Simulation summary

interstitial O in amorphous InGaZnO4 of low density (5.53 g/cm³), at a site where it rests at charge 0 as a peroxide ion, with O bonded to Ga at 1.94 Å, In at 2.19 Å, and O bonded to Ga at 2.02 Å, In at 2.14 Å
functional: HSE06
remark: a learned potential made the glass; not checked against measurements, and a related check on crystals missed; a single hole may be bound too weakly; one site in one model
acceptor level (0/1−) below E_c: 0.59 eV
double acceptor level (1−/2−) below E_c: 1.66 eV
acceptor level (0/1−) above E_v: 1.81 eV
double acceptor level (1−/2−) above E_v: 0.74 eV

oxygen interstitial defect in a-In-Ga-O, In/Ga = 1/1, site whose relaxed q = 0 state is a peroxy group, bonds in Å: first O to Ga 1.91 and In 2.38, second O to In 2.12 and 2.13
functional: r2SCAN
remark: a learned potential made the glass; not checked against measurements, and a related check on crystals missed; a single hole may be bound too weakly; one site in one model
acceptor level (0/1−) below E_c: 0.46 eV
double acceptor level (1−/2−) below E_c: 0.75 eV
acceptor level (0/1−) above E_v: 1.07 eV
double acceptor level (1−/2−) above E_v: 0.79 eV

an O vacancy holding one H in amorphous Sn-Zn oxide (Sn:Zn = 1:2), mean over sites
functional: HSE06 (relaxed in HSE06)
remark: a learned potential made the glass; not checked against measurements; the RPA puts such levels lower in energy; some of its traps are shallow in r2SCAN, and may ionise in a larger cell
transition level (1+/1−) below E_c: -0.46 eV
position of the +1/-1 charge-state transition below the conduction band bottom, once each charge state has taken any downhill hop: -0.58 eV

oxygen interstitial defect in a-In-Ga-O, In/Ga = 1/2, site whose relaxed q = 0 state is a peroxy group, bonds in Å: first O to Ga 1.93 and In 2.58, second O to In 2.09 and 2.22
functional: r2SCAN
remark: a learned potential made the glass; not checked against measurements, and a related check on crystals missed; a single hole may be bound too weakly; one site in one model
double acceptor level (1−/2−) below E_c: 1.23 eV
double acceptor level (1−/2−) above E_v: 0.48 eV

N on O's site in amorphous Ga-Zn oxide (Ga:Zn = 2:1), mean over sites
functional: HSE06
remark: a learned potential made the glass; not checked against measurements, and a related check on crystals missed; the RPA puts such levels lower in energy
transition level (1+/1−) below E_c: 1.44 eV

nitrogen-on-oxygen substitutional defect in amorphous indium-gallium-zinc oxide (In:Ga:Zn molar ratio of 2:2:1), on a host O site, original nearest neighbours Ga (1.86 Å), Ga (1.92 Å) and In (2.17 Å)
functional: DD-PBE0
remark: a learned potential made the glass; not checked against measurements, and a related check on crystals missed; one site in one model
transition level (1+/1−) below E_c: 1.36 eV

fluorine-on-oxygen substitutional defect in amorphous indium-gallium-zinc oxide (In:Ga:Zn molar ratio of 10:1:1), O site, first-shell In at 2.09, 2.15, 2.26 and 2.42 Å in the undefected cell
functional: HSE06 (relaxed in HSE06)
remark: a learned potential made the glass; not checked against measurements; one site in one model; one of its charges may have a lower form; the ion has left its site, so it's more like an interstitial near a neutral vacancy
transition level (1+/1−) below E_c: -0.93 eV

HfO2 (space group Pca21), Er on Hf's site
functional: HSE06
remark: the host's gap may be too narrow; not checked against measurements; 4f levels left out
transition level (1+/1−) below E_c: 5.34 eV

Cl dopant at the O site of amorphous Ga-Zn-O with cation ratio Ga:Zn = 1:2, on a host O site, original nearest neighbours Ga (1.86 Å), Ga (1.88 Å) and Zn (1.96 Å)
functional: HSE06 (relaxed in HSE06)
remark: a learned potential made the glass; not checked against measurements; one site in one model; includes a lasting rearrangement of the glass
transition level (1+/1−) below E_c: -0.36 eV

fluorine-on-oxygen substitutional defect in amorphous indium-gallium-zinc oxide (In:Ga:Zn molar ratio of 1:3:2), on a host O site, original nearest neighbours Ga (1.84 Å), Ga (1.85 Å) and Zn (1.99 Å)
functional: r2SCAN
remark: a learned potential made the glass; not checked against measurements; one site in one model; one of its charges may have a lower form; the ion has left its site, so it's more like an interstitial near a neutral vacancy; it settled at another place or with other bonds
transition level (1+/1−) below E_c: -0.70 eV

oxygen interstitial defect in a-In-Zn-O, In/Zn = 1/2, averaged across sites
functional: HSE06 (relaxed in HSE06)
remark: a learned potential made the glass; not checked against measurements, and a related check on crystals missed
acceptor level (0/1−) below E_c: 0.29 eV
double acceptor level (1−/2−) above E_v: 0.90 eV

Pb2ZrTiO6 (space group R3m, no. 160), H at the O position, Wyckoff 9b, coordination shell 1 × Ti and 1 × Zr, mean distance 2.05 Å
functional: HSE06
remark: a charge may not be stable; the carriers may be the host's own; the host's gap is unsure; this method missed its lab check
acceptor level (0/1−) below E_c: 0.10 eV

V_O in amorphous In-Ta-O (In:Ta = 5:1 at. ratio), averaged across sites
functional: HSE06
remark: a learned potential made the glass; not checked against measurements; the RPA puts such levels lower in energy; single trapped electrons weren't searched, and may be lower in hybrids; some of its traps are shallow in r2SCAN, and may ionise in a larger cell; at some sites another trap is over 1 eV lower
transition level (2+/0) below E_c: -0.36 eV
position of the +2/0 charge-state transition below the conduction band bottom, once each charge state has taken any downhill hop: -0.40 eV

hydrogen interstitial defect in amorphous In-Hf-Zn oxide of metal composition In:Hf:Zn = 3:1:2, S4 (145-atom structural model)
functional: r2SCAN
remark: a learned potential made the glass; not checked against measurements; the RPA puts such levels lower in energy
charge transition level ε(+1/-1) below the CBM using the lowest-energy site of each charge state (-1 state restricted to the hydride): -0.65 eV
(+1/-1) charge transition level below the conduction band minimum, between the most stable site of each charge state: -0.56 eV

hydrogen interstitial defect in a-In-Mg-O, In/Mg = 5/1, mean over samples
functional: HSE06
remark: a learned potential made the glass; not checked against measurements; the RPA puts such levels lower in energy
charge transition level ε(+1/-1) below the CBM using the lowest-energy site of each charge state (-1 state restricted to the hydride): -1.29 eV

an O vacancy in amorphous In-Ga-Mg oxide (In:Ga:Mg = 1:1:1), mean over 4 sites with 1 In + 2 Ga + 1 Mg around the O site
functional: HSE06
remark: a learned potential made the glass; not checked against measurements; the RPA puts such levels lower in energy; at some sites another trap is over 1 eV lower
transition level (2+/0) below E_c: 0.25 eV
position of the +2/0 charge-state transition below the conduction band bottom, once each charge state has taken any downhill hop: 0.04 eV
+2/0 transition level below the conduction band, with both charges kept at one site: 0.25 eV

interstitial O2 molecule in a-InZnO with In:Zn = 2:1, void-adjacent site, where it sits as a triplet O2 molecule at charge 0, O–Zn bond 2.45 Å, O–In bond 2.59 Å
functional: DD-PBE0
remark: a learned potential made the glass; not checked against measurements, and a related check on crystals missed; one site in one model; includes a lasting rearrangement of the glass
double acceptor level (1−/2−) below E_c: 0.24 eV

N dopant at the O site of amorphous Ga-Zn-O with cation ratio Ga:Zn = 1:1, O site, originally CN = 3 with r(O–Ga) = 1.85, 1.86, 1.87 Å
functional: r2SCAN
remark: a learned potential made the glass; not checked against measurements, and a related check on crystals missed; a single hole may be bound too weakly; one site in one model
donor level (1+/0) below E_c: 1.32 eV
acceptor level (0/1−) below E_c: 0.91 eV
donor level (1+/0) above E_v: 0.57 eV
acceptor level (0/1−) above E_v: 0.98 eV